{"formula": "trigonal S1 Te1 Ti1", "sg": "P3m1", "xc": "r2SCAN+D4", "volumetric mass density [g/cm3]": 4.74, "energy relative to competing phases [meV/atom]": 20, "total density of states (TDOS) at EF [per eV per atom]": 0.30}
{"formula": "tetragonal B1 Ba2 Cl2 Pt2", "sg": "I4/mmm", "xc": "r2SCAN+rVV10, with faces that a learned potential relaxed and DFT didn't", "formation energy of a 5 nm nanoparticle from MLIP-relaxed slabs (no DFT relaxation) [eV/atom]": -1.537}
{"formula": "cubic F3 Mg3 N1", "sg": "Pm3̄m", "xc": "r2SCAN+rVV10", "volumetric mass density [g/cm3]": 3.24, "energy relative to competing phases [meV/atom]": -16, "cohesive energy [eV/atom]": 4.70, "experiment": "density = 3.18 g/cm³ (cubic, X-ray density, powder X-ray diffraction)"}
{"formula": "rhombohedral Al1 Be4 Ni1", "sg": "R3m", "xc": "DFT (r2SCAN)", "V/N [A^3/atom]": 9.5}
{"formula": "cubic In1 La4 Te3", "sg": "Pm3̄m", "xc": "r2SCAN+rVV10", "net magnetic moment μ [μB per atom]": 0.00}
{"formula": "H₂N-Si-O-Si(O)-OCH₃ dimer structure at a strain of +2%", "xc": "VASP (PBE, initial state)", "O 1s binding energy shift [eV]": -0.20, "Si 2p CLS (left atom) [eV]": 0.55, "2p core-level shift (CLS) of the right-hand silicon atom [eV]": 0.85}
{"formula": "Ir3S8", "sg": "R-3", "xc": "DFT (r2SCAN)", "volumetric mass density [g/cm3]": 7.53, "energy relative to competing phases [meV/atom]": -13, "cohesive energy [eV/atom]": 4.53}
{"formula": "orthorhombic Al1 S4 Si1 Tl1", "sg": "I222", "case": "(100)-oriented surface", "xc": "DFT (r2SCAN)", "VBM depth below vacuum (semi-local functional) [eV]": 6.57, "electron affinity (semilocal DFT) [eV]": 2.80}
{"formula": "monoclinic Ba1 K2 Te2", "sg": "C2/m", "case": "(100)-oriented surface", "xc": "r2SCAN+rVV10", "surface energy [J/m^2]": 0.27}
{"formula": "orthorhombic aluminum orthovanadate", "sg": "Cmcm", "xc": "G0W0@r2SCAN, before the exciton", "calculated fundamental gap from G0W0 without electron–hole interaction [eV]": 5.53}
{"formula": "NiPtAl2", "sg": "P21", "case": "(100) surface", "xc": "RPBE", "ΔE_OH* (RPBE) [eV]": -0.51, "Cl adsorption energy (RPBE) [eV]": -0.96, "Cl adsorption energy minus OH adsorption energy (RPBE) [eV]": -0.45}
{"formula": "tetragonal Ir1 Sn3 Th1", "sg": "I4mm", "case": "(110)-oriented surface", "xc": "r2SCAN+rVV10", "WF [eV]": 4.48}
{"formula": "GaAs/Ga₃InAs₄ heterostructure with a cation-first interface and +0% strain in Ga₃InAs₄", "xc": "DFT (PBEsol)", "absolute value of the barrier strain [%]": 1.89}
{"formula": "AcRhN", "sg": "P42/mmc", "xc": "DFT (r2SCAN)", "V/N [A^3/atom]": 19.4}
{"formula": "BiSnTe", "sg": "P3m1", "xc": "r2SCAN+rVV10", "calculated band gap [eV]": 0.15}
{"formula": "elpasolite cesium sodium yttrium fluoride", "xc": "hybrid DFT (HSE06)", "calculated band gap [eV]": 9.30}
{"formula": "Sn in Si(001) under −4% strain exposed to Sb at Δμ_Sb = −0.35 eV", "xc": "Our DFT code (LDA)", "excess surface free energy per unit area [J/m^2]": 0.893, "mean surface stress ⟨f⟩ [N/m]": -0.547, "phase-boundary distance [eV]": 0.44, "E_seg [eV]": -0.324}
{"formula": "hexagonal Pt1 Sc2", "sg": "P6̄2m", "xc": "DFT (r2SCAN)", "enthalpy of formation [eV/atom]": -1.00}
{"formula": "rhombohedral Li1 Po2 Sc2 Te2", "sg": "R3̄m", "xc": "r2SCAN+rVV10", "V/N [A^3/atom]": 29.1}
{"formula": "trigonal In3 K2 Pd4", "sg": "P3̄m1", "case": "(0001)-oriented surface", "xc": "r2SCAN+rVV10", "WF [eV]": 2.19}
{"formula": "rhombohedral N2 Sr1 Ta1", "sg": "R3̄m", "xc": "DFT (r2SCAN)", "V/N [A^3/atom]": 13.2}
{"formula": "tetragonal B2 Ba1 Ir2", "sg": "I4/mmm", "xc": "DFT (r2SCAN)", "V/N [A^3/atom]": 17.8}
{"formula": "PbSe2", "sg": "I4/mcm", "xc": "r2SCAN+rVV10", "net magnetic moment μ [μB per atom]": 0.00}
{"formula": "Rh₃Sn on Rh(111) at a strain of −1%, a temperature of 60 °C and a pressure of 100 Pa", "xc": "Our DFT code (PBE)", "minimum exchange energy with the second layer [eV]": 0.89, "barrier height for OH + H [eV]": 0.72, "log₁₀(t_clean/s)": 0.34}
{"formula": "β-germanium(IV) nitride", "sg": "P6₃/m", "case": "(213̄0)-oriented surface", "xc": "r2SCAN+rVV10", "surface energy [J/m^2]": 2.20}
{"formula": "GaSb/AlGa₃Sb₄ heterostructure with a cation-first interface and +2.1% strain in AlGa₃Sb₄", "xc": "Our DFT code (LDA)", "remark": "positive if it keeps its carrier in the second material", "valence band offset (VBO) [eV]": -0.113, "CBO [eV]": -0.237}
{"formula": "ThRuIn", "sg": "Pnma", "case": "(101) surface", "xc": "DFT (r2SCAN)", "adsorption energy of the undissociated CH₄ molecule with the r²SCAN meta-GGA [eV]": -0.09, "DFT-r2SCAN energy of side-by-side CH₄ dissociation products [eV]": 0.42}
{"formula": "tetragonal Ga2 Zr1", "sg": "P4/nmm", "xc": "DFT (r2SCAN)", "shear elastic modulus [GPa]": 54, "Young's modulus E [GPa]": 140}
{"formula": "β-hafnium nitride iodide", "xc": "r2SCAN+D4", "net magnetic moment μ [μB per atom]": 0.00}
{"formula": "monoclinic Al1 Ga1 S3", "sg": "Cc", "xc": "hybrid DFT (HSE06)", "calculated min. direct gap [eV]": 3.43}
{"formula": "H–Ge₂–CH3 (ε = −2.5%, ns = 2.2×10¹³ cm⁻²)", "xc": "DFT (r2SCAN)", "Stark-effect gap shift ΔEg [meV]": -11, "gate bias [V]": 3.39, "capacitive effective thickness [nm]": 1.66}
{"formula": "rhombohedral Ba2 Pd1", "sg": "R3̄m", "xc": "r2SCAN+rVV10", "net magnetic moment μ [μB per atom]": 0.00}